Calculated properties

At the r²SCAN level, Al solute at the Σ5(310)[001] STGB in bcc Mo (most stable solute configuration, Γ = 1/0.78 atoms/nm²) shows a distance between the aluminum solute and its closest molybdenum neighbor of 2.58 Å, a net atomic charge of the Al solute (Bader) of 1.11 e and a V_Vor(Al solute) of 16.5 Å^3.